First-principles data

Crystal & Space group & Method & Net magnetic moment [μB/atom] \\
\hline
V$_2$O$_3$ & Pna2$_1$, #33 & r²SCAN+U & 0.6 \\
Cu$_2$Be$_2$O$_5$ & P$\bar{3}$m1, #164 & r2SCAN & 0.0 \\
Co$_2$GaF$_7$ & P2$_1$2$_1$2, #18 & r²SCAN+U & 0.0 \\
HgZn$_3$S$_4$ & Pmn2$_1$, #31 & r2SCAN & 0.0 \\
Mn$_3$As & Pm$\bar{3}$n, #223 & r2SCAN & 0.8 \\
BiPO$_4$ & C2/c, #15 & r2SCAN & 0.0 \\
Li$_2$MnO$_2$ & I$\bar{4}$2d, #122 & HSE06 & 0.0 \\
La$_3$TiBi$_5$ & P6$_3$/mcm, #193 & r2SCAN & 0.0 \\